Simulation summary

At the GGA-PBE level, BiSb7 (R3m) (remark: without LO-TO splitting) shows a top zone-centre optical mode of 148 1/cm.
At the PET-OMat-S (machine-learned potential) level, Fe3GaC (Pm-3m) (remark: without LO-TO splitting) shows a top zone-centre optical mode of 666 1/cm.